Calculated properties

* sinoite (disilicon dinitride oxide), boron replacing nitrogen: DFT-HSE06 (remark: the host's gap may be too narrow) double acceptor level (1−/2−) above E<sub>v</sub> 5.09 eV, double acceptor level (1−/2−) below E<sub>c</sub> 1.51 eV
* amorphous SiO<sub>2</sub> with a surface Si-CH<sub>3</sub> density of 4.1 nm⁻², F atom (bonded to C of the surface) of reacted XeF2 (split into Xe (with no bond to the surface), CH3F (with CH3 from the slab, with no bond to the surface) and F (on Si)), areal coverage of 0.69 per square nanometer: r²SCAN ΔSCF on r²SCAN+rVV10 geometries (remark: its lab check passed, but had no case like this; one small patch, and a learned potential made the glass; other products may be lower) F 1s binding energy (referenced to the vacuum level of the adsorbate-free surface, calibrated to one measured line) 691.34 eV
* bare Ru(0001), reaction [C6H17N2Si]* + Ru(C6H6)(chd) → [C6H17N2Si]Ru(C6H6)* + chd (Ru(C6H6)(chd) = (benzene)(1,3-cyclohexadiene)ruthenium) at a full inhibitor layer of bis(dimethylamino)dimethylsilane (bound by SiMe2(NMe2)2 → SiC6H17N2* + ½ H2; 1.9 per nm²), 1.57 nm² cell: optB88-vdW//r²SCAN+rVV10 (remark: not checked against measurements) ΔE, separated reactants → separated products 2.15 eV
* β-Si<sub>3</sub>N<sub>4</sub> (0001) facet functionalized with NH<sub>2</sub> at 6.0/nm² and NH at 6.0/nm², C atom (in C10H14IrO4; bonded to 3 H and C; one of 4 alike) of the adsorbed product of the step N-H* + Ir(acac)3 → N-Ir(acac)2* + Hacac, areal coverage of 0.67 per square nanometer: PBEsol ΔSCF on r²SCAN+rVV10 geometries (remark: not checked against measurements; the product may have lower forms) core-level C 1s binding-energy shift (relative to C bonded to 3 H and C in gaseous Ir(acac)3) -0.57 eV
* bare NiSi(010), in the setting Pnma, whose b is the shortest axis, surface Si atom (bonded to 4 Ni and Si, and to O of the adsorbate; 0.1 Å above the adsorbate-free surface's top heavy atom) beside intact adsorbed acetone, coverage 0.89 per nm²: r²SCAN on r²SCAN+rVV10 geometries (remark: the thin slab distorts; the surface is metastable, as it has a lower form) Si Bader charge (ground state) 1.12 e, Bader charge of Si with the core hole (hole charge included) 0.48 e
* TS(RhCl(PF3)2 + N2H4 → Rh(NH2)2Cl(PF3)2, gas-phase oxidative addition), reaction in the triplet state: ωB97X-D3(BJ) (remark: a structure keeps a stray imaginary mode) length of the N-N bond being cleaved 1.84 Å, Mayer bond index of the cleaving N–N bond 0.62, Rh-N distance (shorter forming bond) 2.09 Å, Rh-N Mayer bond order (shorter forming bond) 0.59, Rh-N distance (longer forming bond) 2.10 Å, Rh-N Mayer bond order (longer forming bond) 0.59
* In–P bond cleavage in In(OH)<sub>2</sub>(H<sub>2</sub>O)-PH<sub>2</sub> (InP cluster model) by acetic acid in aqueous solution, 3 extra explicit H2O, [etchant] = 1 M, incoming ligand coordinates to the metal first: ωB97M-V/C-PCM//B3LYP-D4 (remark: this method missed its lab check; includes the metal's uptake of water; the metal may hold too few waters) relative Gibbs energy of the pre-reactive complex (25 °C, separated reactants as zero) -17.0 kJ/mol, Gibbs energy of the first transition state relative to the separated reactants (2 In-O bonds form, 25 °C) 41.5 kJ/mol, relative Gibbs energy of intermediate 1 (bond intact, new group other than H2O on the metal center, 25 °C, separated reactants = 0) -57.5 kJ/mol, Gibbs energy ΔG at 25 °C of transition state 2 (3 hydrogen transfers) referenced to infinitely separated reactants 52.1 kJ/mol, free energy of intermediate 2, with the bond unbroken and a new non-aqua ligand on the metal centre, relative to the isolated reactants at 25 °C -20.2 kJ/mol, relative Gibbs energy of TS3 (In-O scission, 25 °C, separated reactants = 0) -2.5 kJ/mol
* the gas-phase reaction Hf(NHiPr)(NMe2)3 → Hf(NH2)(NMe2)3 + propene: PBE0-D3(BJ) absolute value of the TS imaginary frequency 717 1/cm, d(C-H) of the breaking bond in the transition state 1.763 Å, d(N-C) of the breaking bond in the transition state 1.554 Å, N-H distance of the forming bond at the TS 1.125 Å
* *CCHC(C)O + *O → *CCC(C)O + *OH on Mo(321): harmonic transition-state theory on optB88-vdW//rev-vdW-DF2 (remark: the same calculation in rev-vdW-DF2 missed its lab check on barriers) log10 of the site-normalized forward rate constant in s⁻¹ at unit coverages, 200 °C -5.7, log10 of the site-normalized forward rate constant in s⁻¹ at unit coverages, 300 °C -2.3, log10 of the site-normalized forward rate constant in s⁻¹ at unit coverages, 400 °C 0.0, log10(k<sub>rev</sub>/s⁻¹) at 300 °C, per site at unit coverages 4.3
* BN [F-43m], Si on B's site next to a vacancy of N, charge +2, atom: Si with 3 N at 1.74 Å, part of the defect: r²SCAN ΔSCF (remark: such values missed their lab check; the frozen core may make Si's shifts 10 to 20% too large) Si 2p core-level binding energy shift relative to substitutional Si on the B site in charge state +1 0.04 eV, initial-state contribution to the Si 2p core-level shift relative to substitutional Si on the B site in charge state +1 0.65 eV, Si 2p XPS shift due to final-state effects (referenced to silicon substituting for boron in the +1 charge state) -0.61 eV
* hafnium disilicide (HfSi<sub>2</sub>) [Cmcm, #63], vacant silicon site: DFT-PBEsol (remark: the same calculation in r2SCAN missed its lab check on diffusion in compounds) activation energy for diffusion along c (formation + migration), stoichiometric crystal at 300 °C 1.17 eV
* baddeleyite (zirconia), oxygen-oxygen pair (O<sub>i</sub>–O<sub>i</sub>), q = +2, point group C1: PBEsol at r²SCAN's lattice mean distance from O to 2 O neighbours (for the defect's O with the shorter distance to its nearest O) 1.506 Å, bond length O-O (the 2nd shortest at the defect) 1.470 Å
* Mo<sub>3</sub>Al [Pm-3n, #223], self-supporting film (orientation (111), thickness 0.75 nm), 11 atomic layers thick, Al-terminated top and bottom, current in the [10-1] direction at 300 K: PBEsol on rescaled r²SCAN geometries (remark: not checked against measurements) ballistic conductance per unit width 2.35 G₀/nm, ballistic conductance per unit cross-sectional area 0.244 ×10¹⁵ S/m², ballistic conductance per unit area relative to bulk 0.503, conductivity relative to bulk at the same constant relaxation time 0.120
* 6-cation-layer free-standing (10-10) slab of hexagonal wurtzite ZnO (P63mc), 2×1 cell, with 1 × (O replaced by 2 F) on each face per 34 Å² cell: PBEsol on r²SCAN+rVV10 geometries (remark: not checked against measurements) surface energy σ (mean of both faces, relative to the crystal and free HF and H2O at 0 K) 0.37 J/m², energy relative to the bulk wurtzite (P63mc) phase and free HF and H2O at 0 K 65.0 meV per cation, E(products) − E(reactants) per O replaced by 2 F when the clean slab reacts with HF and liberates H<sub>2</sub>O -1.317 eV, abs(E<sub>vac</sub>(top face) − E<sub>vac</sub>(bottom face)) 0.01 eV
* electron-impact ion-pair formation from gas-phase MoO<sub>2</sub>ClI giving MoO<sub>2</sub>Cl⁺ and I⁻: CCSD(T)//ωB97X-D3(BJ) (remark: not checked against measurements; some of this molecule's thresholds have a large triples correction) reaction threshold energy from thermochemistry at 0 K 9.20 eV
* Cu2O [Pn-3m], N on O's site, in its lowest form at each charge: DFT-HSE06 (remark: the supercell may bias an open shell's anisotropy; a charge isn't stable at this strain; not checked against measurements) change in defect formation energy at +2% biaxial strain in the (001) plane, most favorable orientation, charge state +1, Fermi level at the VBM 66 meV
* gas-phase dissociation InH(OMe)2⁺ (rearranged) → In(OMe)2⁺ + H: ωB97M-V//ωB97X-D3(BJ) (remark: not checked against measurements) dissociation energy (T = 0 K) 2.11 eV
* a-In–Ga–Zn–O with cation ratio In:Ga:Zn = 1:1:2, Zn atom (neighbours O at 1.84, 1.85 and 2.06 Å; nearest metal In at 2.81 Å; 1.91 Å from the defect) at an O vacancy (charge +1; the missing O was bonded to 3 In and 1 Zn; nearest metals Zn at 1.9 Å, In at 2.1 Å, In at 2.4 Å, In at 2.7 Å and Zn at 3.6 Å): LAK on r²SCAN geometries (remark: not checked against measurements; a learned potential made the glass; it may ionize in a larger cell; the isotropic part lacks core polarization; this form is never the stable one in HSE06) A<sub>iso</sub>(⁶⁷Zn) 24.1 MHz, smallest-magnitude principal value of the ⁶⁷Zn hyperfine tensor 14.5 MHz, principal ⁶⁷Zn HFCC (middle in magnitude) 22.5 MHz, ⁶⁷Zn hyperfine principal value (largest in magnitude) 35.3 MHz
* amorphous In-Ga-Zn oxide (In:Ga:Zn = 2:1:2), In atom (bonded to 5 O at 2.10 to 2.28 Å), defect-free, quenched sample 2: HSE06 on r²SCAN geometries (remark: such values missed their lab check, which had only other elements; a learned potential made the glass) indium-115 quadrupolar coupling C_Q -188 MHz
* cubic indium phosphide [F-43m, #216], arsenic replacing indium, 1E20 defects/cc, defect charge +2, free-carrier scattering off: r²SCAN + T-matrix and Boltzmann transport (remark: this method missed its lab check on dopants that give free carriers; the defect's scattering is probably a little low) LTC at 300 K with the defect modelled solely by changes in interatomic force constants 35.3 W/mK
* the fourth transition state in the aqueous cleavage of the Si-Si bond of SiHF2-SiH3 (a cluster model of silicon) by F⁻, 3 further explicit waters, etchant at 1 mol/L, associative path; at this point: 2 H transfers: B3LYP-D4/C-PCM d(Si–Si) for the bond to the leaving group 6.046 Å, magnitude of the imaginary frequency ν‡ 496 1/cm
* Cl substituting for Sc at the Σ5 (310)[001] symmetric tilt grain boundary in L1_2-Al<sub>3</sub>Sc, substitutional at a Sc site 1.1 Å from the GB plane, one solute per 1.06 nm²: DFT-r2SCAN (remark: not checked against measurements) E<sub>seg</sub> relative to a substitutional site in bulk Al<sub>3</sub>Sc (negative if bound) -1.96 eV
* polar orthorhombic (Pca21) Hf<sub>0.5</sub>Zr<sub>0.5</sub>O<sub>2</sub> with Si on 6.25% of the cation sites, (001)-oriented film, ε = -3% (biaxial), one Hf<sub>15</sub>Zr<sub>15</sub>Si<sub>2</sub>O<sub>64</sub> special quasirandom structure, monodomain, x1 along the long cell axis, x3 along P referenced to fluorite: DFT (LDA) (remark: not checked against measurements) elastic stiffness coefficient c44 (Voigt notation) 92 GPa, elastic stiffness coefficient c55 (Voigt notation) 103 GPa, elastic stiffness coefficient c66 (Voigt notation) 145 GPa
* o-hafnium oxide [Pca2<sub>1</sub>, #29], fluorine-hydrogen pair (F<sub>O</sub>–H<sub>i</sub>), energetically preferred configuration in each charge state: DFT-r2SCAN (remark: not checked against measurements) relaxation volume in charge state -2 with the Fermi level at the valence band maximum 7.3 Å³, V<sub>rel</sub> (q = -2, E<sub>F</sub> = CBM) 3.8 Å³, gradient of formation energy against tensile biaxial strain, (001) plane, charge -2, p-type limit (E<sub>F</sub> at VBM) -48 meV/%, strain sensitivity of the charged-state formation energy at the VBM, q = -2, uniaxial tensile stress along [100], signed per unit tensile strain 32 meV/%
* an O vacancy near the interface of Si4O5N2 on Si(001), 0.3 Å into the amorphous Si4O5N2 from interface 1, total charge 0, reaction: Si-Si + NH3 → Si-NH2 + H-Si: DFT-r2SCAN (remark: one path at one site in one model; an end point may not be fully relaxed; more than one step, with one saddle converged; only H's modes are counted; not checked against measurements) ΔZPE of the forward barrier for H -0.193 eV, zero-point energy correction to the forward activation energy, with deuterium -0.136 eV, zero-point vibrational energy correction to the reverse activation barrier, ordinary hydrogen (¹H) -0.064 eV, zero-point contribution to the barrier of the back reaction with deuterium -0.045 eV, ZPE correction to ΔE<sub>rxn</sub> with ordinary hydrogen (protium) -0.129 eV, ΔZPE of reaction for D -0.091 eV
* H-passivated diamond(111) with a single H on each top-layer C, band of the bend of CH bonded to three C (mixed with the motion of the slab's own bonds; 32 modes per cell), cell area 0.9 nm²: r²SCAN+rVV10 lower end of the band's harmonic frequency range 1233 1/cm, highest harmonic frequency in the band 1315 1/cm
* amorphous In-Ga mixed oxide with a molar In-to-Ga ratio of 1:1, In atom (neighbours O at 2.11, 2.17, 2.20, 2.22, 2.22 and 2.22 Å; nearest metal Ga at 3.02 Å; 5.08 Å from the defect) at an O vacancy (charge +1; the missing O was bonded to 1 In and 2 Ga; nearest metals Ga at 1.8 Å, Ga at 1.9 Å, In at 2.3 Å, In at 3.5 Å and Ga at 3.6 Å): DFT-r2SCAN (remark: a learned potential made the glass; this form is never the stable one in HSE06) spin-up minus spin-down s-electron count in the atomic PAW sphere 0.002 electrons, p component of the local spin magnetization in the PAW sphere 0.001 electrons, d-projected spin population within the atomic PAW sphere 0.001 electrons
* bare CoSi2(111), ending in a Si-Co-Si trilayer, C atom (bonded to 2 F and C, and to Si of the surface; one of 2 alike) of intact adsorbed hexafluorobutadiene, coverage 0.91 per nm²: PBEsol ΔSCF on r²SCAN+rVV10 geometries (remark: not checked against measurements; at best metastable, as a reacted form is lower) C 1s core-level shift (CLS) referenced to C with 2 F and one C as neighbors in the free C<sub>4</sub>F<sub>6</sub> molecule, with the surface's pre-adsorption work function added -2.76 eV
* O vacancy in the vicinity of the a-SiO<sub>2</sub>/a-Al<sub>2</sub>O<sub>3</sub> interface, d<sub>int</sub> = 0.6 Å (in a-Al<sub>2</sub>O<sub>3</sub>, from interface #1): TASK (remark: one site in one model; a metastable level in HSE06; the same calculation in HSE06 missed its lab check) (+1/0) charge transition level above the VBM of amorphous Al<sub>2</sub>O<sub>3</sub> 1.49 eV
* clean RuAl(110) surface, surface Ru atom (bonded to H, 6 Al and 4 Ru, and to C of the adsorbate; 0.1 Å above the adsorbate-free surface's top heavy atom; one of 2 alike) beside intact adsorbed MgCp2, areal coverage of 1.00 per square nanometer: PBEsol ΔSCF on r²SCAN+rVV10 geometries (remark: its lab check passed, but had no case like this; partly dissociated, with a bond stretched by over 18%; at best metastable, as a reacted form is lower) Ru 3d5/2 CLS relative to the substrate component 0.02 eV
* the gas-phase dissociation GeCl3(NC4H8) → GeCl3 + NC4H8, ligand: pyrrolidino: ωB97M-V//ωB97X-D3(BJ) (remark: not checked against measurements) dissociation energy at 0 K 3.03 eV
* IGZO (InGaZnO<sub>4</sub>) [P2/m, #10], cobalt replacing gallium, ordered cations, spin moment of 4 μB in the 0 charge state and 3 μB in the -1 charge state: HSE06 + one-dimensional multiphonon theory (remark: other routes probably dominate; such values missed their lab check badly, and real capture can be far faster) direct nonradiative multiphonon hole capture cross section at T = 150 K, initial charge state -1 3e-18 cm², direct nonradiative multiphonon hole capture cross section at T = 450 K, initial charge state -1 2.4e-17 cm², hole capture coefficient C<sub>p</sub> at 300 K by direct multiphonon capture, initial charge state -1 6.7e-11 cm³/s, activation energy of the hole capture cross section near 300 K for charge state -1 0.06 eV